Calculated properties

Q: What does vdW-DF-cx give for the point defect Na(Fe) in linzhiite (FeSi2) (25% Na)?
A: The density of states within about 0.4 eV of the Fermi energy is 0.408 states/eV per atom, the spin polarization near the Fermi level is 13.64 %, the total spin magnetic moment of the cell is 2.014 μB and the highest spin moment of any atom is 0.893 μB.

Task: estimate the hybrid DFT (HSE06) result for the point defect Te(i)[0] in ordered GeSe0.25Te0.75 in Cm (24-atom cell).
Answer: calculated E_LUMO − E_HOMO 0.102 eV